## (102)-oriented Cr2ThSi2C surface (P4/mmm)
r2SCAN results
surface energy σ: 1.8 J/m²

## Ba2V3O9 (P21)
r²SCAN+U results
ΔE_f: -2.9 eV atom⁻¹

## Ni6TmGe6 (Immm)
r2SCAN results
compression modulus: 154 GPa

## rock-salt manganese(II) oxide (Fm-3m)
HSE06 results
Δn at 193 nm (HSE06 bands): 0.056
refractive index n at 193 nm from the HSE06 band structure: 2.59